Computed values

Task: estimate the RPBE//r2SCAN+rVV10 result for the reaction H* + H* → H2(g) (recombinative desorption) at facing atoms of two dimer rows (Ge-H and Ge-H) on clean Si(001)-(2×1) apart from the reaction site (slab model with a 2.36 nm² lateral cell) (remark: r2SCAN+rVV10 missed its lab check on barriers; a bare dimer is flat rather than buckled in some state; a state with two lone dangling bonds may have a lower, spin-polarized form).
Answer: E_act 1.72 eV and ΔE‡_rev (adsorbed products) 0.37 eV

Q: What does PBEsol on rescaled r2SCAN geometries give for a freestanding 0.76-nm-thick (110)-oriented thin film of cubic Cu [Fm-3m, #225] (slab of 6 atomic layers, ordered O adlayer (5.5 atoms/nm²) on the top surface, 300 K, transport along [1-10]) (remark: not checked against measurements)?
A: The ballistic conductance normalised to width is 7.20 G₀/nm, the conductance per unit cross-section in the ballistic limit is 0.738 ×10¹⁵ S/m², the ballistic conductance per unit area normalised by its bulk value is 0.623, the conductivity relative to bulk at the same constant relaxation time is 0.355 and the ballistic conductance relative to the clean film along the same crystal direction is 0.548.

Q: What does ωB97M-V//ωB97X-D3(BJ) give for the gas-phase dissociation SiCl2(AsH3)⁻ (in loosely held pieces) → SiCl(AsH3)⁻ (rearranged) + Cl (remark: not checked against measurements)?
A: The fragmentation energy at 0 K is 2.18 eV.

Q: What does DD-PBE0 + transition-state theory with r2SCAN prefactors give for oxygen vacancy (V_O) in amorphous indium zinc oxide with In:Zn = 1:5 (site mean) (remark: a learned potential made the glass; not checked against measurements)?
A: The log10(rate/s⁻¹) at T = 100 °C, vacancy migration by the lowest-barrier single hop, charge +2 is 4.2, the log10(rate/s⁻¹) at T = 250 °C, vacancy migration by the lowest-barrier single hop, charge +2 is 6.7 and the log10(rate/s⁻¹) at T = 400 °C, vacancy migration by the lowest-barrier single hop, charge +2 is 8.1.

Task: estimate the r2SCAN+rVV10 result for an inhibitor layer of acetic acid (bound by AcOH → C2H3O2* + ½ H2) on bare Pt(111) (1.67 nm² cell, 0.6 molecules per nm²).
Answer: covered area fraction (van der Waals spheres) 0.10, largest opening diameter 11.5 Å and mean vertical distance from the surface to the molecules' topmost atoms 4.6 Å

Task: estimate the r²SCAN result for polar orthorhombic ZrO2 containing Sn on 6.25% of cation sites and uncompensated V_O on 1.56% of O sites (stress-free, Zr30Sn2O63 SQS supercell, one configuration) (remark: not checked against measurements).
Answer: unit-cell dimension a 5.302 Å, unit-cell edge b 5.063 Å and unit-cell dimension along the c axis 5.108 Å

Q: What does transition-state theory on HSE06-D3(BJ)//r2SCAN+rVV10 with a CCSD(T) cluster correction give for the etch step (*O)3Si(NH2) + HCl(g) → (*O)2SiCl(NH2) + *OH (HCl breaking the Si-O back bond) on (101) surface of α-cristobalite SiO2 with a single-silanol density of 4.9 nm⁻² (simulation box with 1.63 nm² in-plane area) (remark: r2SCAN+rVV10 missed its lab check on barriers)?
A: The log10 of the elementary-step rate per free surface site in s⁻¹ from the gas at p = 1 Torr and T = 25 °C is -21.2, the log10 of the elementary-step rate per free surface site in s⁻¹ from the gas at p = 1 Torr and T = 250 °C is -11.3, the log10 of the elementary-step rate per free surface site in s⁻¹ from the gas at p = 1 Torr and T = 600 °C is -5.9, the log10 of the rate constant in s⁻¹ for reaction from the adsorbed state at 25 °C is -17.6, the log10 of the rate constant in s⁻¹ for reaction from the adsorbed state at 250 °C is -5.2 and the log10 of the rate constant in s⁻¹ for reaction from the adsorbed state at 600 °C is 1.4.

Q: What does HSE06 on r2SCAN geometries give for an In atom (bonded to 5 O; 4.00 Å from the defect) at an O vacancy (charge +2; the missing O was bonded to 3 In; nearest metals In at 2.5 Å, In at 2.9 Å, In at 3.2 Å, In at 3.6 Å and In at 3.8 Å) in amorphous In2O3 (remark: such values missed their lab check, which had only other elements; a learned potential made the glass; includes a lasting rearrangement of the glass; the sign means little, as η is near 1)?
A: The nuclear quadrupole interaction constant C_Q(¹¹⁵In) is 159 MHz.